Calculated properties

| Compound | Space group | System | Functional | Result |
|---|---|---|---|---|
| K3MgZn2As3O12 | C2 | - | PBEsol | mean electron effective mass 0.50 m_e |
| Ca2Mg5Y | I4/mmm | neutral Ca interstitial, 32-atom cell | HSE12s | density of states within about 0.4 eV of the Fermi level 0.573 states/eV per atom |
| Sc3RhGa2 | P4/mmm | (110) surface, 9.3 Å film | vdW-DF3-opt1 | work function 4.04 eV |
| Cu2GaAlS2Se2 | C2 | Cl substituting for S, 25% Cl | vdW-DF | net spin moment of the cell 0.937 μB; largest spin moment on one atom 0.378 μB |